Simulation summary

According to DFT-r2SCAN, Y$_{10}$C$_3$Bi$_4$ [I4/mmm, No. 139] has a density ρ of 6.90 g cm⁻³, a formation energy with respect to competing phases of 12 meV per atom, a cohesive energy per atom of 5.05 eV/atom and a N(E$_F$) of 0.61 per eV per atom.
At the QSGW level, BiMg$_3$Sb [P3m1, No. 156] shows a computed band-gap energy of 0.79 eV.